DFT results

| Crystal | Symmetry | Case | Method | Volume per atom [Å^3/atom] |
|---|---|---|---|---|
| RhCuTe4 | P2/m | at 4 GPa | HSE06 hybrid DFT | 23 |
| ordered AgZnAl0.5Ga0.5Te3 | No. 1 | pressure: 6 GPa | PET-MAD-S 1.6 (machine-learned potential) | 27 |
| Ag2InBSe4 | No. 82 | - | PET-OMAD-S (machine-learned potential) | 23 |
| Cr6S | No. 162 | - | DFT-LDA | 12 |